Calculated properties

formula, space group, system, functional, remark, result
rhenium phosphide (Re2P), "Pnma, orthorhombic", "structure optimized with r2SCAN, axes chosen so that c > a > b", LAK + Boltzmann transport with a constant relaxation time, the same calculation in r2SCAN missed its lab check on Hall coefficients for a constant mean free path, "low-field Hall coefficient R0 for H ∥ a at T = 295 K -2.51 ×10⁻¹⁰ m³/C; ordinary Hall coefficient R0 at 295 K in a weak field parallel to b (negative for electron-like carriers) -2.87 ×10⁻¹⁰ m³/C; ordinary part of the weak-field Hall coefficient at 295 K for H//c (RH < 0 if electron-like) 0.434 ×10⁻¹⁰ m³/C; orientation-averaged normal Hall coefficient at 295 K (low field, negative for n-type conduction) -1.65 ×10⁻¹⁰ m³/C"
interstitial N2 in a-InGaZnO with In:Ga:Zn = 3:2:1, -, "void-adjacent site where it sits as molecular N2 in charge state 0, neither N bonded to a metal, EF at the CBM, relative to N2 gas", HSE06 (relaxed in HSE06), a learned potential made the glass; not checked against measurements; without dispersion; one site in one model, E_f (q = 0) 2.08 eV
Si (elemental silicon), -, "Zr interstitial (Zr(i)), charge +2, spin 1, about C3v symmetry, nucleus: Si with 4 Si at 2.35 to 2.36 Å, 5.97 Å from the atom with the most spin, mean of 3 alike", PBEsol on HSE06 geometries, -, local spin population from Voronoi analysis 0.007 electrons
initially clean Pt(111) after adsorption of 7.5 Cl atoms per nm², -, "removal of one surface atom as PtCl2(g), cell area 0.80 nm²", r2SCAN+rVV10, not checked against measurements; an upper bound, "removal energy of the most easily removed site found, with surface species providing any ligands 4.04 eV"
a-SiO2 with a surface OH coverage of 4.1 per nm², -, "reaction O-[C4H12NSi]* + MoOF4 → O-MoOF3* + [C4H12NSi]F at a full inhibitor layer of bis(dimethylamino)dimethylsilane (bound by SiMe2(NMe2)2 + H* → SiC4H12N* + C2H7N; 2.1 per nm²), less one molecule per cell,, supercell area of 1.45 nm²", HSE06-D3(BJ)//r2SCAN+rVV10, not checked against measurements; one patch of a glass that a learned potential made; the reference layer relaxed to a lower form; the slab has a lower form, E(adsorbed products) − E(separated reactants) -0.98 eV; reaction energy from the separated reactants to the separated products -0.09 eV
β-Ga2O3:Se (C2/m) with [Se] = 1.6×10²¹ cm⁻³ (2.78% of the O sites), -, "periodic array of neutral dopants, site beside 3 Ga (1 of them tetrahedral), at the undoped r2SCAN lattice, no spin-orbit coupling", TASK on r2SCAN geometries, not checked against measurements, "root-mean-square matrix element for electron scattering by dopants, multiplied by the cell volume, at wavevector transfer 0.67 Å⁻¹ and 1.21 eV from the band edge 28 eV Å³"
isolated slab with 8 metal-atom layers built from bulk P42/nmc Hf0.5Zr0.5O2 in the (100) orientation, -, "layered order with alternate Hf and Zr planes, 3.6 × 3.6 × 5.2 Å reference cell for indices, 2×1 in-plane repeat, no surface passivation", r2SCAN+rVV10, not checked against measurements; it may have no barrier to the lower form; only metastable, interlayer separation Δz between cation planes 7 and 8 (plane 1 on the higher-vacuum-level side) 1.520 Å
HfO2 (hafnium(IV) oxide), "Pca2_1, orthorhombic", "H diffusing interstitially, path: the lowest for long-range travel along one line, charge +1", DFT-r2SCAN, not checked against measurements, migration barrier Em 0.82 eV